formula, space group, case, functional, remark, total spin magnetic moment of the cell [Bohr magnetons], maximum local spin moment [Bohr magnetons]
SbPO4, "P2_1/m, No. 11", "Ge_P center, on 1 of 4 sublattice sites", vdW-DF2, doubtful, 0.333, 0.070